Crystal & Space group & System & Functional & Remark & Substitutional energy [eV] \\
\hline
ordered AgAlS0.5Te1.5 & C2, no. 5 & substitutional phosphorus impurity at the sulfur site (P(S)), 1/6 substitution & vdW-DF3-opt2 & doubtful: it includes the strain energy of another functional's geometry & 1.75 \\
YAu2Si2 & I4/mmm, no. 139 & substitutional germanium impurity at the silicon site (Ge(Si)), 1/10 substitution & DFT-HSE06 & - & 0.22 \\
InGa5P5As & Cm, no. 8 & substitutional selenium impurity at the phosphorus site (Se(P)) (site 5 of 5), 1/15 substitution & DFT-PBEsol & - & 0.44 \\
Ca3YAu4 & Im-3m, no. 229 & substitutional magnesium impurity at the calcium site (Mg(Ca)), 1/12 substitution & r2SCAN+SOC & - & 0.64 \\
Sc3AsTe & P21/m, no. 11 & substitutional lanthanum impurity at the scandium site (La(Sc)) (12-fold site), 1/18 substitution & DFT-HSE06 & - & -0.29 \\
SrAg2S2 & P-3m1 & Na substituting for Sr, 1 in 9 & PET-MAD-S 1.6 (machine-learned potential) & - & 2.42 \\
MgScPtCu & F-43m & Pd substituting for Pt, 1 in 8 & GAM & - & 0.44 \\
In3Ga4P6As & Imm2, no. 44 & substitutional silicon impurity at the phosphorus site (Si(P)) (site 3 of 6), 1/12 substitution & DFT (LDA) & doubtful: it includes the strain energy of another functional's geometry & 1.63 \\